Computed values

crystal & space group & system & method & remark & result \\
\hline
m-zirconium dioxide & - & Fe_Zr defect, charge -2, spin 2, about C1 symmetry, nucleus: O with 2 Zr at 1.96 to 2.07 Å and 1 Fe at 2.09 Å, 2.09 Å from the atom with the most spin & DD-PBE0 on HSE06 geometries & - & ¹⁷O isotropic hyperfine coupling constant -10.7 MHz; anisotropic ¹⁷O hyperfine coupling constant b (A∥ = a + 2b) -1.78 MHz; ¹⁷O NQCC 0.38 MHz; spin density integrated over the atom's Voronoi cell 0.039 electrons \\
bixbyite indium(III) oxide & Ia-3, no. 206 & N_O-Zn_In, charge -1, spin 1/2, on the In site with 6 O at a mean 2.19 Å, about C1 symmetry, nucleus: O with 1 Zn at 2.07 Å and 3 In at 2.18 to 2.24 Å, 2.92 Å from the atom with the most spin & DD-PBE0 on HSE06 geometries & - & ¹⁷O isotropic hyperfine coupling constant -9.73 MHz; anisotropic ¹⁷O hyperfine coupling constant b (A∥ = a + 2b) -4.86 MHz; ¹⁷O NQCC 1.74 MHz; spin density integrated over the atom's Voronoi cell 0.025 electrons \\
θ-aluminum oxide & C2/m, no. 12 & N_O-N_O, charge -1, spin 1/2, on the O site with 3 Al at a mean 1.79 Å and the O site with 3 Al at a mean 1.79 Å, about C2h symmetry, nucleus: O with 3 Al at 1.75 to 1.90 Å, 2.81 Å from the atom with the most spin, mean of 4 alike & DD-PBE0 on HSE06 geometries & this charge is never the stable one & ¹⁷O isotropic hyperfine coupling constant -1.16 MHz; anisotropic ¹⁷O hyperfine coupling constant b (A∥ = a + 2b) -0.96 MHz; ¹⁷O NQCC 2.97 MHz; spin density integrated over the atom's Voronoi cell 0.004 electrons \\
ferroelectric orthorhombic hafnia & - & C_O-C_O, charge +1, spin 1/2, on the O site with 4 Hf at a mean 2.18 Å and the O site with 4 Hf at a mean 2.18 Å, about C1 symmetry, nucleus: O with 4 Hf at 2.11 to 2.33 Å, 3.48 Å from the atom with the most spin & r²SCAN on HSE06 geometries & the electron may be partly the host's own; in a test radical the isotropic part was over 25% off the all-electron value & ¹⁷O isotropic hyperfine coupling constant -15.0 MHz; anisotropic ¹⁷O hyperfine coupling constant b (A∥ = a + 2b) -3.79 MHz \\
hafnon (hafnium orthosilicate) & - & Ti_Hf-Va_Hf, charge -1, spin 1/2, about C1 symmetry, nucleus: O with 1 Si at 1.69 Å and 1 Hf at 2.36 Å, with the most spin & hybrid DFT (HSE06) & this charge is never the stable one & ¹⁷O isotropic hyperfine coupling constant -42.5 MHz; anisotropic ¹⁷O hyperfine coupling constant b (A∥ = a + 2b) -130 MHz; ¹⁷O NQCC -14.6 MHz; quadrupole asymmetry parameter 0.37; spin density integrated over the atom's Voronoi cell 0.874 electrons; net s-electron spin within the atom's projector augmented-wave sphere 0.012 electrons \\
monoclinic gallium(III) oxide & - & Cd_Ga defect, charge +1, spin 1, on the Ga site with 6 O at a mean 2.00 Å, about Cs symmetry, nucleus: O with 2 Ga at 1.88 to 2.01 Å and 1 Cd at 2.17 Å, with the most spin, mean of 2 alike & hybrid DFT (HSE06) & - & ¹⁷O isotropic hyperfine coupling constant -16.2 MHz; anisotropic ¹⁷O hyperfine coupling constant b (A∥ = a + 2b) -40.1 MHz; ¹⁷O NQCC -9.15 MHz; quadrupole asymmetry parameter 0.81; spin density integrated over the atom's Voronoi cell 0.502 electrons; net s-electron spin within the atom's projector augmented-wave sphere 0.008 electrons \\
low quartz (silicon dioxide) & - & C_Si-S_O, charge -1, spin 1/2, about C1 symmetry, nucleus: O with 1 C at 1.36 Å and 1 Si at 1.62 Å, 1.36 Å from the atom with the most spin & DD-PBE0 on HSE06 geometries & a lower, rearranged state exists & ¹⁷O isotropic hyperfine coupling constant -13.3 MHz; anisotropic ¹⁷O hyperfine coupling constant b (A∥ = a + 2b) -18.3 MHz; ¹⁷O NQCC -9.58 MHz; spin density integrated over the atom's Voronoi cell 0.092 electrons \\
ordered Hf0.5Zr0.5O2 & Pc, no. 7 & Ta_Hf-Va_O, polar orthorhombic phase, Hf and Zr in alternate (001) planes, charge -2, spin 1/2, on the O site with 1 Hf and 2 Zr at a mean 2.11 Å, about C1 symmetry, nucleus: O with 1 Hf at 2.05 Å, 1 Ta at 2.12 Å and 1 Zr at 2.15 Å, 2.12 Å from the atom with the most spin & PBEsol on HSE06 geometries & - & ¹⁷O isotropic hyperfine coupling constant -3.82 MHz; anisotropic ¹⁷O hyperfine coupling constant b (A∥ = a + 2b) -4.19 MHz; spin density integrated over the atom's Voronoi cell 0.042 electrons \\
tetragonal STO & - & Al_Ti-F_O, charge +1, spin 1/2, on the O site with 4 Sr and 2 Ti at a mean 2.49 Å, about C1 symmetry, nucleus: O with 2 Ti at 1.93 to 1.99 Å and 2 Sr at 2.65 to 2.66 Å, 2.83 Å from the atom with the most spin & PBEsol on HSE06 geometries & some of the distortion may be the host's own & ¹⁷O isotropic hyperfine coupling constant -3.89 MHz; anisotropic ¹⁷O hyperfine coupling constant b (A∥ = a + 2b) -7.22 MHz; ¹⁷O NQCC -0.88 MHz; spin density integrated over the atom's Voronoi cell 0.046 electrons \\
cubic Y2O3 & Ia-3 & Ge on Y's site next to Ge on Y's site, charge -1, spin 1/2, on the Y site with 6 O at a mean 2.28 Å and the Y site with 6 O at a mean 2.28 Å, about C1 symmetry, nucleus: O with 1 Ge at 1.84 Å and 3 Y at 2.35 to 2.44 Å, 1.84 Å from the atom with the most spin & hybrid DFT (HSE06) & this charge is never the stable one & ¹⁷O isotropic hyperfine coupling constant -56.3 MHz; anisotropic ¹⁷O hyperfine coupling constant b (A∥ = a + 2b) -13.8 MHz; ¹⁷O NQCC -4.45 MHz; quadrupole asymmetry parameter 0.18; spin density integrated over the atom's Voronoi cell 0.084 electrons; net s-electron spin within the atom's projector augmented-wave sphere 0.007 electrons \\
rutile titania & P42/mnm, no. 136 & Os_Ti defect, charge -1, spin 1/2, about C2h symmetry, nucleus: O with 2 Ti at 1.87 to 1.93 Å and 1 Os at 2.06 Å, 2.06 Å from the atom with the most spin, mean of 2 alike & DD-PBE0 on HSE06 geometries & - & ¹⁷O isotropic hyperfine coupling constant -0.55 MHz; anisotropic ¹⁷O hyperfine coupling constant b (A∥ = a + 2b) 0.55 MHz; ¹⁷O NQCC -3.74 MHz; spin density integrated over the atom's Voronoi cell 0.003 electrons \\